When kalininite (ZnCr₂S₄) is calculated with r2SCAN+D4, the c33 is 148 GPa, the c44 is 56.5 GPa and the c66 is 56.5 GPa. We ran r2SCAN0, Reuss's bound, as under hydrostatic pressure on CuSe₃Br [Pmna] and found that its compression modulus is 16 GPa.